Calculated properties

| compound | case | functional | remark | axial ⁹¹Zr hyperfine coupling b (A∥ = a + 2b) [MHz] |
|---|---|---|---|---|
| m-ZrO₂ | native O interstitial next to Cl substituting for O, charge -2, spin 1/2, on the O site with 3 Zr at a mean 2.09 Å, about C1 symmetry, nucleus: Zr with 7 O at 2.05 to 2.21 Å, 3.38 Å from the atom with the most spin | r2SCAN on HSE06 geometries | hardly checked against measurements for such a metal; the orbital term is left out, and may be large; the isotropic part lacks core polarization; in a test radical the isotropic part was over 25% off the all-electron value | 0.70 |